Calculated properties

Crystal	Symmetry	Case	Method	Remark	Electron affinity [eV]
Sr2FeTaO6	-	slab model of the (010) surface, film thickness ~11 Å	HSE06	not the ground state	3.59
(010) Cs2PbSbH surface	#11	slab thickness = 11.6 Å	rMS-RPBEl	-	2.39
Pb5SnS6	P2/m	(110) surface, 10.8 Å film	HSE06	-	3.80
(010) La3NPBi surface	#11	slab thickness = 4.3 Å	vdW-DF-cx	-	2.42
(11-20) HgAlSCl surface	#156	slab thickness = 5.4 Å	r2SCAN	-	3.81
(100) CdSn4Se5 surface	#87	slab thickness = 18.6 Å	WC	-	3.78
(100) caesium uranate surface	#139	slab thickness = 8.7 Å	HSE06	-	0.97
(100) Pb3Sn2SSe4 surface	#139	slab thickness = 8.5 Å	r2SCAN	-	3.50